Simulation summary

We ran r²SCAN+rVV10 on WF6 adsorbed on Ir(111), with a quarter layer of O in fcc hollows (2×2) (coverage 0.98 per nm², intact) (remark: partly dissociated, with a bond stretched by over 18%; a bond of the surface opens) and found that its shortest bond from adsorbate F to surface Ir is 2.04 Å, its shortest bond from adsorbate W to surface O is 1.79 Å and its largest change in W-F bond length on adsorption is 0.361 Å.